Simulation summary

| formula | symmetry | case | theory | remark | result | experiment |
|---|---|---|---|---|---|---|
| silver copper tin telluride (Ag2CuSnTe4) | I-42m | - | MACE-MPA-0 (machine-learned potential) | - | lowest zone-centre optic mode frequency (negative when imaginary) 40.90 cm-1 | - |
| strontium titanium platinum oxide (Sr2TiPtO6) | I4/m | gallium-on-platinum substitution (Ga_Pt), substituted fraction x = 1/4 | vdW-DF2 | doubtful: the moment doesn't fit the electron count, so bands are partly filled on this k-mesh | calculated widest gap in the density of states around EF 1.203 eV; calculated gap between the highest occupied and lowest unoccupied levels 0.000 eV | - |
| cuprite Cu2O | - | molybdenum-on-copper substitution (Mo_Cu), substituted fraction x = 1/32 | r²SCAN+rVV10 | - | ΔE_sub 1.83 eV | - |
| Nb-Ir-Zn compound Nb3Ir4Zn | P4/mmm | (1 1 0) slab, slab thickness = 10.1 Å | r²SCAN+D3(BJ)-ATM | - | D(E) averaged from about 0.2 eV below to about 0.2 eV above EF 0.861 states/eV per atom | - |
| Mg-V-Rh compound Mg3VRh4 | P4/mmm | neutral vacancy on the vanadium sublattice (v_V), vs. pure elements, 32 atoms/cell | PBEsol | - | formation energy 2.32 eV | - |
| Ta | Im-3m | - | HSE06 | - | D(E) averaged from about 0.4 eV below to about 0.4 eV above EF 1.082 states/eV per atom | - |
| Sr2SiO4 | Fddd | - | PBEsol | - | mean atomic volume 15.0 Å³ per atom | - |
| strontium magnesium germanide (SrMgGe) | Pnma | - | HSE06 | doubtful: it includes the strain energy of another functional's geometry | E_form -0.59 eV/atom | - |
| Nb4MoCN4 | P3m1 | neutral vacancy on the niobium sublattice (V_Nb) (site 4 of 4), vs. pure elements, 40 atoms/cell | r2SCAN | - | formation energy 3.86 eV | - |
| BaCa2Mg | C2/m | Y substituting for Ba, 1 in 8 | PBEsol | - | ΔE_sub 0.29 eV | - |
| GeS2 | Pc | silicon-on-germanium substitution (Si_Ge) (site 5 of 6), substituted fraction x = 1/12 | LDA | - | calculated widest gap in the density of states around EF 2.193 eV; calculated gap between the highest occupied and lowest unoccupied levels 2.193 eV | undoped GeS2 (phase not stated): band gap 3.4 eV |
| KPbF2Br(1 0 0) surface | Cmcm | slab thickness = 11.9 Å | PET-MAD-S 1.6 (machine-learned potential) | - | specific surface energy 0.34 J/m² | - |
| Au-In compound AuIn3 | Pmmn | (0 0 1) slab, slab thickness = 18.1 Å | r²SCAN+D3(BJ)-ATM+SOC | doubtful | D(E) averaged from about 0.2 eV below to about 0.2 eV above EF 0.362 states/eV per atom | - |
| thortveitite-type In2Ge2O7 | C2/m | Ru substituting for In, 1 in 6 | HSE06 | - | calculated gap between the highest occupied and lowest unoccupied levels 1.758 eV; M_tot per cell 1 μ_B; maximum site-projected spin moment 0.736 μ_B | - |
| In2AlBSb4 | P1 | neutral vacancy on the boron sublattice (V_B), 32-atom supercell | PBEsol | - | D(E) averaged from about 0.4 eV below to about 0.4 eV above EF 0.185 states/eV per atom | - |
| titanium platinum nickel germanide (Ti5Pt3Ni2Ge5) | C2 | neutral vacancy on the titanium sublattice (V_Ti) (site 3 of 3), 30-atom supercell | HSE06 | - | calculated widest gap in the density of states around EF 0.311 eV; calculated gap between the highest occupied and lowest unoccupied levels 0.121 eV | - |